Calculated properties

MACE-MPA-0 (machine-learned potential) gives SnSiMn6Ge4 (P6/mmm, hexagonal) a shear modulus (Hill average) of 61.32 GPa, a Young's modulus (Hill average) of 151.7 GPa, an elastic constant C11 of 189.5 GPa, an elastic constant C12 of 68.83 GPa, an elastic constant C13 of 35.58 GPa and an elastic constant C33 of 208.1 GPa.

r2SCAN predicts that Ni2CoCuIn8 (P422, tetragonal) has an elastic constant C33 of 83.29 GPa, an elastic constant C44 of 24.52 GPa, a Poisson's ratio (Hill average) of 0.361, a longitudinal speed of sound in a polycrystal of 3.621 km/s, a transverse speed of sound in a polycrystal of 1.689 km/s and an elastic Debye temperature of 213.6 K.